C6H18Cl2CoN18O4 (P1, No. 1) by HSE06 → calculated VBM–CBM gap 4.14 eV
Ca3VI8 (R-3m, No. 166) by r2SCAN+U+rVV10 → magnitude of e²qQ/h at the V site 0.296 MHz, highest V NQR frequency 0.064 MHz